r2SCAN + a Boltzmann-Landauer line model run on polycrystalline fcc Ag interconnect line with no liner, trench twice as deep as wide, 295 K, diffuse walls, grains as long as the conductor is wide (remark: not checked against measurements; some of the line model's inputs missed their lab checks; the grain boundaries' resistance may not be converged; the grain boundaries' resistance may depend on the cell) finished: resistivity added by grain-boundary scattering (10 nm wide trench) = 1.76 μΩ cm, resistivity added by grain-boundary scattering (20 nm wide trench) = 0.881 μΩ cm
r2SCAN + a Boltzmann-Landauer line model run on polycrystalline fcc Au interconnect line with no liner, trench twice as deep as wide, 295 K, diffuse walls, grains as long as the conductor is wide (remark: not checked against measurements; some of the line model's inputs missed their lab checks; the functionals differ widely on the bulk resistivity; the grain boundaries' resistance may not be converged; the grain boundaries' resistance may depend on the cell) finished: resistivity added by grain-boundary scattering (10 nm wide trench) = 2.42 μΩ cm, resistivity added by grain-boundary scattering (20 nm wide trench) = 1.21 μΩ cm